Computed values

S4Sb6Te5, neutral vacant antimony site (Va_Sb) (site 5 of 6) in a sheet, 30 atoms per supercell, pure elements as reference / r2SCAN / formation energy 1.13 eV
monoclinic AgAuPdSn4 in P2/m / PET-MAD-S 1.6 (machine-learned potential) / volume 23.0 Å³/atom